{"compound": "reaction Ru(cyclo[C(CH2)CHCHCHCH])(MeCp)* → Ru(MeCp)* + cyclo[C(CH2)CHCHCHCH]* on Ru(0001)", "method": "harmonic transition-state theory on RPBE//rev-vdW-DF2", "decadic logarithm of the forward rate coefficient in s⁻¹ at 200 °C": 12.0, "decadic logarithm of the forward rate coefficient in s⁻¹ at 300 °C": 12.2, "decadic logarithm of the forward rate coefficient in s⁻¹ at 400 °C": 12.4, "log₁₀(k_−1/s⁻¹), reverse step, per site with θ = 1 for each reacting adsorbate, T = 300 °C": 2.1}
{"compound": "hydroxylated monoclinic ZrO2(-111), with 4.5 bridging OH per nm², carrying the product of O-H* + RuCp2 → O-Ru(C5H5)* + CpH", "system": "reaction Ru(C5H5)* + H2 → RuH* + CpH, 1.33 nm² cell", "method": "HSE06-D3(BJ)//r2SCAN+rVV10", "remark": "not checked against measurements; a lower path may exist; the precursor's own reaction is doubtful", "ETS − EIS, with the adsorbed state as initial state (IS) [eV]": 2.16, "transition-state energy referenced to the reactants at infinite separation [eV]": 2.06}
{"compound": "Mg-Si co-doped wurtzite GaN with 8.33% Mg and 8.33% Si on the cation sites", "system": "stress-free, one quasi-random Ga40Mg4Si4N48 cell", "method": "r2SCAN+rVV10", "remark": "not checked against measurements", "cell parameter a [Å]": 3.170, "lattice constant c [Å]": 5.159}
{"compound": "β-Si₃N₄(0001) surface with 6.0 NH₂ and 6.0 NH groups per nm²", "system": "F atom (bonded to Si of the surface; accepting an H bond from N) of reacted F2 (split into FH2N (with NH2 from the slab, with no bond to the surface) and F (on Si)), coverage 0.67 per nm²", "method": "HSE06 ΔSCF on r2SCAN+rVV10 geometries", "remark": "its lab check passed, but had no case like this; other products may be lower", "F 1s XPS binding energy referred to the vacuum level of the surface before adsorption and calibrated to a single measured peak [eV]": 689.82}
{"compound": "pristine W(100)", "system": "one impact of a neutral 25 eV He atom, incident along the normal, on a line that passes 0.35 Å from W 1.5 Å below the top and 1.87 Å from W 3.1 Å below the top, slab at 0 K, depths below the host's highest atom, negative above it", "method": "r2SCAN molecular dynamics", "remark": "one trajectory, not a mean", "potential energy change at 0.4 fs [eV]": 0.11, "potential energy change at 2.3 fs [eV]": 0.36, "potential energy change at 4.1 fs [eV]": 0.98, "potential energy change at 6.1 fs [eV]": 2.22, "potential energy change at 8.1 fs [eV]": 3.93, "potential energy change at 10.2 fs [eV]": 15.04}
{"compound": "octafluorocyclobutane adsorbed on bare TiN(100)", "system": "coverage 0.86 per nm², intact", "method": "r2SCAN+rVV10", "remark": "at best metastable, as a reacted form is lower in r2SCAN+rVV10", "Bader charge on the adsorbate (net, positive for electron loss) [e]": -0.09, "adsorption-induced work function change [eV]": -0.17}
{"compound": "cerium-doped SnO₂ (space group P42/mnm) with 6.25% of the tin substituted (1.7×10²¹ dopant atoms/cm³)", "system": "periodic array of neutral dopants, at the undoped r2SCAN lattice, no spin-orbit coupling", "method": "TASK on r2SCAN geometries", "remark": "not checked against measurements", "ratio of free-carrier concentration in the host bands to dopant concentration": 0.00}
{"compound": "polar dissociation of an isolated LaBr₂(NH₂) molecule to LaBr₂⁺ and NH₂⁻ by electron impact", "method": "CCSD(T)//ωB97X-D3(BJ)", "remark": "not checked against measurements", "thermochemical threshold at 0 K [eV]": 9.51}
{"compound": "seventh intermediate in the aqueous cleavage of the Si-N bond of Si(NH2)2F-NHSiH3 (a cluster model of silicon nitride) by water (helped by H2SO4)", "system": "3 further explicit waters, etchant at 1 mol/L, its parts already together, associative path; at this point: adduct", "method": "ωB97M-V/SMD//B3LYP-D4", "Si-N Wiberg bond order (bond to the leaving group)": 0.48, "charge of the central Si in Knizia's intrinsic atomic orbital scheme [e]": 1.82, "net atomic charge of the leaving N from IAO population analysis [e]": -0.95}
{"compound": "gaseous W(tBu)F5", "system": "name: (tert-butyl)pentafluorotungsten", "method": "ωB97X-D3(BJ)", "θ_max(F–W–F) [deg]": 165}
{"compound": "SiH₄* on Ni/Si-terminated NiSi(111)", "method": "rev-vdW-DF2", "max. Si-H bond length (adsorbate) [Å]": 1.51}
{"compound": "methyl-terminated OSG (SiCOH) with Me/Si ≈ 0.33 (Si₃₀C₁₀O₅₅H₃₀ cell)", "system": "one H2O molecule", "method": "transition-state theory on PBE0-D3(BJ) on r2SCAN+rVV10 geometries", "remark": "not checked against measurements; the glass is a bond-switching model; may hold only below about 10^4 Pa; uncertain by an order of magnitude or more; a real film may be far more permeable; in some cells one of the path's saddles is unconfirmed, so the barrier may be too low, or a lower path may be missing", "log₁₀[P/(mol m⁻¹ s⁻¹ Pa⁻¹)] for the dilute gas at 25 °C, 5-cell median": -17.5}
{"compound": "gas-phase reaction HfCpCl3 + HOSiH2OSiH2OH → Hf(OSiH2OSiH2OH)CpCl2 + HCl", "system": "path: proton relay through the neighboring OH; second reactant: a molecular model of a pair of neighbouring silanols; surface modeled: silica", "method": "transition-state theory with Eckart tunneling on ωB97M-V//ωB97X-D3(BJ)", "remark": "not checked against measurements; the direct proton transfer may be lower", "log10 rate constant (cm3 molecule-1 s-1, 100 °C, high-P limit)": -17.9, "log10 rate constant (cm3 molecule-1 s-1, 200 °C, high-P limit)": -17.8, "log10 rate constant (cm3 molecule-1 s-1, 300 °C, high-P limit)": -17.8, "log10 rate constant (cm3 molecule-1 s-1, 400 °C, high-P limit)": -17.7}
{"compound": "Al(CH₃CH(CH₂)CH₃) adsorbate on NiAl(110) with mixed Al/Ni termination", "method": "rev-vdW-DF2", "smallest bond length between Al of the adsorbate and Ni of the surface [Å]": 2.37, "shortest bond from adsorbate Al to surface Al [Å]": 2.81, "Al–C bond distance in the adsorbate [Å]": 1.98, "longest C-C bond length in the adsorbate [Å]": 1.54}
{"compound": "Ca-substituted polar orthorhombic HfO₂ with Ca on 3.12% of cation sites and 1.56% of the O sites vacant to compensate it", "system": "(111) film at -2% biaxial strain, one quasi-random Hf31CaO63 cell, single domain, axis 1 the long one and 3 along the polarization as counted from fluorite", "method": "DFT-r2SCAN", "remark": "not checked against measurements", "d33,f along the film normal [pm/V]": -3.34}
{"compound": "Ag (silver)", "space_group": "Fm3̄m", "system": "substitutional Bi on the Ag site at the maximum of the generalized stacking fault energy (GSFE) curve for 1/6[112̄] slip on the (111) plane", "method": "RPBE on r2SCAN geometries", "remark": "not checked against measurements", "E_seg at the site nearest the fault plane, negative for binding [eV]": -0.080}